Hf-Mo-Cr compound Hf2Mo3Cr (R-3m) by r2SCAN → N(E) within ~0.4 eV of E_F 0.578 states/eV per atom
CaMgZn2Al2 (P-3m1), neutral Mg vacancy, 36-atom cell by r2SCAN → N(E) within ~0.4 eV of E_F 0.374 states/eV per atom
strontium copper oxide SrCu2O3 (Cmmm) by vdW-DF3-opt2 → N(E) within ~0.4 eV of E_F 0.308 states/eV per atom
Mg-Ni-In compound MgNi2In4 (R-3m) by LDA → N(E) within ~0.4 eV of E_F 0.482 states/eV per atom
Ca-Cu-Zn compound Ca3Cu7Zn2 (C2/m), point defect v_Cu^× (7-fold site), periodic cell with 36 atoms by r2SCAN → N(E) within ~0.4 eV of E_F 0.443 states/eV per atom
InSb3SeTe5 (R3m), point defect Se_Te^× (site 4 of 5), periodic cell with 40 atoms by PBEsol+D3(BJ) → N(E) within ~0.4 eV of E_F 0.176 states/eV per atom
erbium manganese silicide ErMn2Si2 (I4/mmm), point defect La_Er, site fraction 1/5 by PBEsol → N(E) within ~0.4 eV of E_F 1.343 states/eV per atom, spin polarization ratio near the Fermi energy -59.47 %, net spin magnetic moment per cell 28.06 μ_B, maximum spin magnetic moment on a single atom 2.586 μ_B
indium gallium antimonide In6GaSb7 (C2/m), point defect Hg_In (site 1 of 3), site fraction 1/18 by HSE06 → N(E) within ~0.4 eV of E_F 0.501 states/eV per atom
zirconium iridium telluride Zr6IrTe2 (P31m) by vdW-DF-cx → N(E) within ~0.4 eV of E_F 0.725 states/eV per atom
Ca-La-Ru compound Ca2La2Ru (P4/mmm), point defect v_Ca^× (12-fold site), periodic cell with 30 atoms by PBEsol → N(E) within ~0.4 eV of E_F 0.988 states/eV per atom
Si8GeCSn6 (Cm) by PBEsol → N(E) within ~0.4 eV of E_F 0.135 states/eV per atom, excess enthalpy over a mechanical mixture of P3m1 Si4GeSn3 and P3m1 Si4CSn3 -6.118 meV/atom
Ta-W compound Ta7W (Cmmm) by r2SCAN → N(E) within ~0.4 eV of E_F 1.160 states/eV per atom
iridium germanide IrGe4 (P3_121), point defect Sc_Ir, Sc doping level: 16.7% by MS-PBEl → N(E) within ~0.4 eV of E_F 0.313 states/eV per atom
hafnium titanium niobium carbide Hf2Ti3Nb3C4 (P3m1), point defect v_Ti^× (site 1 of 3), periodic cell with 48 atoms by r2SCAN → N(E) within ~0.4 eV of E_F 0.566 states/eV per atom
Pd-Ag compound Pd4Ag (R-3m) by HSE06 → N(E) within ~0.4 eV of E_F 1.000 states/eV per atom
Ru-Al compound Ru5Al6 (C2/m), point defect Ni_Al (13-fold site), site fraction 1/18 by BEEF-vdW → N(E) within ~0.4 eV of E_F 0.813 states/eV per atom
HfZr3C2 (P-3m1) by r2SCAN (remark: doubtful: the average over energy may be far from the value at the Fermi level itself, and can even change the other way) → N(E) within ~0.4 eV of E_F 0.708 states/eV per atom
Pd-Au-Cu-In compound PdAu3Cu2In3 (P-62m), point defect B_i^×, periodic cell with 27 atoms by r2SCAN+SOC → N(E) within ~0.4 eV of E_F 0.275 states/eV per atom
Zr-Ag compound Zr4Ag (I4/mmm), point defect Zr_Ag^×, periodic cell with 25 atoms by r2SCAN+SOC → N(E) within ~0.4 eV of E_F 1.156 states/eV per atom
magnesium rhodium zinc germanide MgRh4Zn2Ge (P4/mmm) by BEEF-vdW → N(E) within ~0.4 eV of E_F 0.334 states/eV per atom
Mg-Pt-Al compound Mg5Pt6Al (Immm), point defect Au_Pt (13-fold site), site fraction 1/12 by LDA → N(E) within ~0.4 eV of E_F 0.229 states/eV per atom
ordered VTa0.5Nb0.5O4 (Cmm2) by WC → N(E) within ~0.4 eV of E_F 0.400 states/eV per atom, spin polarization ratio near the Fermi energy 96.83 %, maximum spin magnetic moment on a single atom 1.410 μ_B
TaIrAl2 (P4/mmm) by PBEsol → N(E) within ~0.4 eV of E_F 0.262 states/eV per atom
4H(b)-tantalum diselenide, point defect Si_Se (site 1 of 2), site fraction 1/24 by rVV10 → N(E) within ~0.4 eV of E_F 0.562 states/eV per atom
barium tin nitride Ba3SnN (Pm-3m), point defect Ge_Sn, site fraction 1/8 by v2-sregTM → N(E) within ~0.4 eV of E_F 1.214 states/eV per atom
TiAg2 (P6/mmm) by HSE06 → N(E) within ~0.4 eV of E_F 0.654 states/eV per atom
Mg-Nb-Pd compound MgNbPd6 (P4/mmm), point defect v_Pd^× (next to 4 Mg and 8 Pd), periodic cell with 32 atoms by HSE06 → N(E) within ~0.4 eV of E_F 0.218 states/eV per atom
TiMo5Al2 (P-4m2), Zn substituting for Al, 25% Zn by LDA → N(E) within ~0.4 eV of E_F 0.803 states/eV per atom
strontium yttrium oxide SrYO4 (C2/m) by HSE06 (remark: doubtful: it relaxed to a cell whose proportions differ from the given one's by over 8%) → N(E) within ~0.4 eV of E_F 0.102 states/eV per atom
Hf6N2O (P-31m) by r2SCAN → N(E) within ~0.4 eV of E_F 0.594 states/eV per atom
Mo4MgAl19 (P1), middle pair by HSE06 → N(E) within ~0.4 eV of E_F 0.146 states/eV per atom
magnesium titanium carbide MgTi3C (Pm-3m), point defect In_Mg, site fraction 1/8 by HSE06 → N(E) within ~0.4 eV of E_F 0.425 states/eV per atom